Simulation summary

[LDA] U2Pt2In (P42/mnm, tetragonal), (100) facet, 7.4 Å film: net magnetization = 0.39 μ_B/atom
[PBEsol+DMFT] HfNiP (Pnma, orthorhombic), neutral missing Ni atom (v_Ni), 24-atom cell: largest persistent d-electron local moment in the paramagnet = 0.044 Bohr magnetons, largest equal-time local magnetic moment of any d shell = 0.991 Bohr magnetons
[PBEsol] Sn4S5 (I4/m, tetragonal): volume = 23.7 Å³ per atom
[PBEsol] Mn3Ga2Al2 (C2/m, monoclinic), (100) facet, 4.0 Å film: density of electronic states g(E) within roughly 0.2 eV on either side of the Fermi level = 0.907 states/eV per atom, degree of spin polarisation around EF = -7.25 %, largest atomic spin magnetic moment = 2.931 Bohr magnetons
[LDA] uranium diarsenide (P4/nmm, tetragonal): density of electronic states g(E) within roughly 0.2 eV on either side of the Fermi level = 1.870 states/eV per atom, degree of spin polarisation around EF = 74.46 %, largest atomic spin magnetic moment = 1.164 Bohr magnetons; vs observed: ordered moment = 1.6 μB (for U, 4.2 K)
[HSE06] CoCu2 (P2/m, monoclinic), (001) facet, 18.5 Å film (remark: doubtful: it includes the strain energy of another functional's geometry): specific surface energy = 1.67 J/m^2
[SG4] In4S2Se3Te (Pm, monoclinic) (remark: doubtful: it includes the strain energy of another functional's geometry): formation energy per atom = -0.41 eV per atom
[r2SCAN] YMnGeO5 (P-1, triclinic), neutral missing Y atom (v_Y), 32-atom cell, from the pure elements: E_f = 9.96 eV
[HSE06] CsZn4P2As (P4/mmm, tetragonal), neutral missing As atom (v_As), 32-atom cell, from the pure elements (remark: doubtful: it includes the strain energy of another functional's geometry): E_f = 2.14 eV
[r2SCAN+rVV10] La5Ru2Au (Fmmm, orthorhombic), Ni dopant on a Ru site (Ni_Ru), 1 in 8: ΔE_sub = 0.33 eV
[PBEsol] TaNiAl2 (P4/mmm, tetragonal), (110) facet, 6.0 Å film: specific surface energy = 2.15 J/m^2
[PBEsol] CaAgRhH6 (F-43m, cubic), In dopant on a Ca site (In_Ca), 1 in 8: ΔE_sub = 4.06 eV
[HSE06] Hg3STe2 (Cmc21, orthorhombic), (100) facet, 20.0 Å film (remark: doubtful: it includes the strain energy of another functional's geometry): specific surface energy = 0.07 J/m^2
[LDA] SrPtIn (P-62m, hexagonal), (10-10) facet, 13.1 Å film (remark: doubtful): density of electronic states g(E) within roughly 0.2 eV on either side of the Fermi level = 0.540 states/eV per atom
[HSE06] La2RhNi8Al (Cmmm), neutral La vacancy, 36-atom cell: density of electronic states g(E) within roughly 0.4 eV on either side of the Fermi level = 0.586 states/eV per atom
[HSE06] Ga2Al3 (R-3m), Pb substituting for Al (next to 6 Al and 6 Ga), 1 in 21: ΔE_sub = 0.94 eV
[PET-OMAD-S (machine-learned potential)] Pb2Sn2S3Te (P-1, triclinic): volume = 26.4 Å³ per atom
[LDA] LaAlPbGe (P3m1, trigonal): formation energy per atom = -0.38 eV per atom
[HSE06] Sn2BiSbTe5 (Cm), (010) surface, 12.4 Å film: computed energy band gap = 0.99 eV
[PBEsol+DMFT] Li2NiCuO4 (P2/m, monoclinic): largest persistent d-electron local moment in the paramagnet = 0.369 Bohr magnetons, largest equal-time local magnetic moment of any d shell = 1.211 Bohr magnetons
[HSE06] Li2In2STe3 (C2), neutral In vacancy, 32-atom cell: average outward relaxation of the first-neighbor shell around the defect = -0.073 Å, maximum change in position of a host atom = 1.032 Å
[r2SCAN] CaScSn6 (P4/mmm, tetragonal), Hf dopant on a Sc site (Hf_Sc), 1 in 4: ΔE_sub = 1.31 eV
[v2-sregTM] Nb2Cu, (001) surface slab, about 9 Å thick: computed energy band gap = 0.00 eV
[PBEsol] Pt5Ga3 (Pbam, orthorhombic): formation energy per atom = -0.58 eV per atom